First-principles data

Q: What does mBJ give for zinc-blende AlAs (shear strain of +1.5% between the [001] and [110] directions)?
A: The hole effective mass (harmonic mean over directions) is 0.328 m0.

Task: estimate the GLLB-SC result for the rubidium silver indium bromide RbAgIn$_{2}$Br$_{8}$ in #2 (under 2 GPa).
Answer: hole effective mass (harmonic mean over directions) 1.911 m0

Q: What does AM05 give for the strontium aluminum hafnium oxide SrAl$_{2}$HfO$_{6}$ in #155 (remark: doubtful)?
A: The hole effective mass (harmonic mean over directions) is 1.984 m0.

Task: estimate the PBEsol result for Li$_{2}$H$_{2}$SeO$_{5}$ in #4 (uniaxially strained by -2.4% along [001], zero transverse strain) (remark: doubtful).
Answer: hole effective mass (harmonic mean over directions) 5.931 m0